Calculated properties

HSE06+D3 run on Cr2GaC in P63/mmc finished: volume = 11.7 Å³ per atom